Crystal  Symmetry  Case  Theory  Remark  Result  measured
hexagonal close-packed Mg  -  +1.5% biaxial strain in the (10-10) plane  DFT (LDA)  -  computed Eg 0.00 eV  unstrained Mg (hex, P63/mmc): band gap = 0 eV (a metal, no gap)
TiSi3C4  P3m1  -  HSEsol  -  computed direct band gap 1.815 eV  -
L12 PtFe3  -  -  DFT-PBE  -  average DOS within approximately ±0.2 eV of the Fermi level 1.126 states/eV per atom; ⟨vF⟩ 3.178 10⁵ m/s; electron spin polarization in an energy window around EF -44.40 %; maximum site-projected spin moment 2.676 Bohr magnetons  ordered moment = 2.7 μB (Cu3Au type, for Fe, 4.2 K, atomically ordered)
Y4Ga3AlN8  P-4  -  PET-MAD-S 1.6 (machine-learned potential)  -  G_Hill 56.59 GPa; VRH Young's modulus 149.9 GPa; elastic stiffness coefficient c11 269.4 GPa; elastic stiffness coefficient c12 100.7 GPa; elastic stiffness coefficient c13 127.5 GPa; elastic stiffness coefficient c33 131.9 GPa  -
trigonal Zn3SeTe2  P3m1, No. 156  -  PET-OMAD-S (machine-learned potential)  -  softest optical mode frequency at q = 0 (negative if unstable) 38.48 cm^-1  -
rhombohedral NbSiC2  R3m, No. 160  -  WC  -  average DOS within approximately ±0.2 eV of the Fermi level 0.462 states/eV per atom; ⟨vF⟩ 3.381 10⁵ m/s  -
WTi2VSi4  Pmm2  -  DFT-r2SCAN  doubtful: it includes the strain energy of another functional's geometry  E_form -0.33 eV per atom  -
YMn2O4  C2/c  -1% biaxial strain in the (001) plane  DFT-PBE  not the ground state  longest Y–neighbour distance in the first coordination sphere 2.286 Å; lattice strain Δd/d0 of the (001) planes 1.161 %  -
cubic perovskite PbSnO3  Pm-3m  -  vdW-DF-C09  -  E_form -1.48 eV per atom  -
trigonal HfCdNSb  P3m1, No. 156  -  HSEsol  -  computed direct band gap 1.053 eV  -
cubic LaFeO3  Pm-3m  at 7.5 GPa  PW91  -  average DOS within approximately ±0.2 eV of the Fermi level 0.501 states/eV per atom; electron spin polarization in an energy window around EF -65.33 %  -
SrTi2HfO6  P4/mmm  -  DFT-PBEsol  -  average DOS within approximately ±0.2 eV of the Fermi level 0.448 states/eV per atom  -
trigonal Ru2Mo2CP3  P3m1, No. 156  +2.25% biaxial strain in the (0001) plane  LAK  -  average DOS within approximately ±0.2 eV of the Fermi level 0.555 states/eV per atom  -
tetragonal ordered Cu2Sb0.5As0.5  P4mm, No. 99  -  MS2  -  average DOS within approximately ±0.2 eV of the Fermi level 0.308 states/eV per atom  -
InN  P-6m2  -  MS2  doubtful: it includes the strain energy of another functional's geometry  energy difference ΔE with respect to the wurtzite phase 515.5 meV per atom  -
tetragonal VTaO5  I4mm, No. 107  -  PW91  -  E_form -2.50 eV per atom  -
hexagonal CoRh  P-6m2, No. 187  +1.5% biaxial strain in the (11-20) plane  PBE+SOC  -  density of states at the Fermi energy 1.135 states/eV per atom; maximum site-projected spin moment 1.936 Bohr magnetons  -
rhombohedral Al2RuBiO6  R3, No. 146  -  AM05  -  cell volume per atom 10.5 Å³ per atom  -
trigonal Al2SrSi2  P-3m1, No. 164  +1% uniaxial strain along [0001]  CHGNet 0.3.0 (machine-learned potential)  -  softest optical mode frequency at q = 0 (negative if unstable) 61.64 cm^-1  -
rhombohedral InAuSeTe  R3m, No. 160  +2.4% uniaxial strain along [0001]  DFT-PBE  -  cell volume per atom 32.9 Å³ per atom  -
monoclinic ScLuSi2Se7  C2, No. 5  at 8 GPa  DFT-r2SCAN  -  electron effective mass 0.49 m_e  -
rhombohedral Al3ScCd2O8  R-3m, No. 166  -  MACE-MPA-0 (machine-learned potential)  -  cell volume per atom 11.4 Å³ per atom  -
monoclinic SnSi3CGe3  Cm, No. 8  -  PET-MAD-S 1.6 (machine-learned potential)  without LO-TO splitting  highest-frequency Γ mode without LO–TO splitting 701 cm^-1  -
rhombohedral ZrIn2PbO6  R32, No. 155  -  SevenNet-l3i5+D3(BJ) (machine-learned potential)  -  E_form -1.82 eV per atom  -